Calculated properties

Crystal & Space group & System & Functional & Calculated band gap [eV] \\
\hline
ZrReSe4 & P-6m2 & +2.4% uniaxial strain along [11-20] & r2SCAN+rVV10 & 0.0 \\
KCaHfNbO6 & F-43m & - & PBE0@PBE & 5.1 \\
Sn5GeSi10 & P2 & -1% biaxial strain in the (100) plane & DFT (PBEsol) & 0.0 \\
Cu2HgSiSe4 & I-4 & -1.6% biaxial strain in the (001) plane & PBE+D3(BJ) & 0.2 \\